| Compound | Space group | System | Method | Remark | Result | expt. |
|---|---|---|---|---|---|---|
| PdAg<sub>2</sub> | Pnma | (001) surface plane, slab thickness = 9.1 Å | GAM | - | near-Fermi-level density of states (DOS, window half-width ≈ 0.2 eV) 0.317 states/eV per atom | - |
| BaSnO<sub>3</sub> | P4/mmm | neutral oxygen vacancy (VO) (site 1 of 2), in-plane strain: -3% biaxial, plane: (001), cell size: 30 atoms, μ<sub>i</sub> = μ<sub>i</sub>(pure element) | r2SCAN+D3(BJ) | doubtful: it includes the strain energy of another functional's geometry | formation enthalpy 4.6 eV | - |
| Sn<sub>6</sub>GeSi<sub>5</sub> | Pm | antimony substituting for tin (SbSn) (site 3 of 6), 1 out of 12 | DFT (LDA) | - | near-Fermi-level density of states (DOS, window half-width ≈ 0.4 eV) 0.204 states/eV per atom | - |
| TiRh<sub>5</sub>Ga<sub>4</sub> | P4/mmm | (110) surface plane, slab thickness = 8.3 Å | HSE12s | - | calculated band gap 0.0 eV | - |
| Mn<sub>3</sub>Ru<sub>3</sub>ZnP<sub>4</sub> | P-6m2 | selenium substituting for phosphorus (SeP) (9-fold site), 1 out of 12 | DFT-r2SCAN | - | lattice parameter along the a axis 7.163 angstrom; cell length c 3.359 angstrom; average distance from the dopant site to its 9 nearest neighbors 2.558 angstrom; volume change per atom 1.653 % | - |
| Mo<sub>2</sub>NiAl<sub>9</sub> | P1 | neutral aluminum vacancy (VAl) (site 4 of 5), 36-site supercell, all Δμ = 0 relative to the elemental phases | DFT-HSE06 | doubtful: it includes the strain energy of another functional's geometry | formation enthalpy 1.8 eV | - |
| ordered In<sub>0.5</sub>Ga<sub>0.25</sub>Al<sub>0.25</sub>P | Pm | arsenic substituting for phosphorus (AsP) (site 3 of 8), 1 out of 16 | M11 | - | calculated largest gap near E<sub>F</sub> 6.093 eV; calculated highest occupied to lowest unoccupied eigenvalue gap 6.093 eV | undoped In0.5Ga0.25Al0.25P (alloy, F-43m): band gap 2.25 eV (disordered alloy, at direct-indirect crossover composition) |
| ordered BaAl<sub>2</sub>Si<sub>1.5</sub>Ge<sub>0.5</sub> | C222 | antimony substituting for silicon (SbSi) (5-fold site), 1 out of 9 | DFT-r2SCAN | - | lattice parameter along the a axis 6.681 angstrom; lattice constant b 6.788 angstrom; cell length c 10.05 angstrom; average distance from the dopant site to its 5 nearest neighbors 2.891 angstrom; volume change per atom 2.424 % | - |